Simulation summary

With r2SCAN-D4//ωB97X-D3(BJ), we obtain for gaseous Si(CF3)2 (name: bis(trifluoromethyl)silicon) (remark: not checked against measurements) a vertical ionization energy of 10.05 eV, an adiabatic ionization potential with rearrangement of the cation of 7.43 eV, an electron affinity (vertical) of 2.21 eV and a vertical photodetachment energy of the anion of 2.74 eV.